First-principles data

Crystal & System & Functional & Remark & log10 of the relative uptake rate on W(110) versus SiO2 at 250 °C & log10 of the relative uptake rate on W(110) versus SiO2 at 400 °C & log10 of the relative uptake rate on W(110) versus SiO2 at 550 °C \\
\hline
bare W(110) versus amorphous SiO2 with 4.1 OH per nm² & initial uptake of WCl5 with no inhibitor, precursor at 10 Pa & transition-state theory on r2SCAN+rVV10 (no better than guessing on published processes) & this method missed its lab check on sticking probabilities; first steps on ideal surfaces, not a film's selectivity; one patch of a glass that a learned potential made; the slab has a lower form; this approach missed its lab check on selectivity; uptake on W(110) may be too high & 0.1 & 0.7 & 1.2 \\